Formula	Symmetry	Method	Birefringence Δn at 589 nm	Refractive index at 589 nm	Computed absorption onset relative to the band gap [eV]
Ba3Ge2O4Te3	R3m	an independent-particle absorption spectrum (r2SCAN, shifted to HSE06's gap)	0.191	2.36	0.55